Computed values

| compound | space group | functional | remark | energy of mixing from MgHg2Cl6 and MgZn2Cl6 in the C2/m structure [meV/atom] |
|---|---|---|---|---|
| MgZnHgCl6 | Cm | LDA | doubtful: it includes the strain energy of another functional's geometry | 8.469 |